First-principles data

[transition-state theory on rev-vdW-DF2//r2SCAN+rVV10 (no better than guessing on published processes)] clean ruthenium (0001) versus OH-terminated amorphous SiO2 (4.1 OH/nm²), initial uptake of MoCl5 after the inhibitor bis(dimethylamino)dimethylsilane (100 Pa; a layer with a one-molecule gap in each cell wherever it stays), precursor at 10 Pa (remark: this method missed its lab check on sticking probabilities; first steps on ideal surfaces, not a film's selectivity; one patch of a glass that a learned potential made; the slab has a lower form; this approach missed its lab check on selectivity; uptake on Ru(0001) is rough): decadic logarithm of the uptake rate ratio r(Ru(0001))/r(SiO2) at 250 °C = 6.9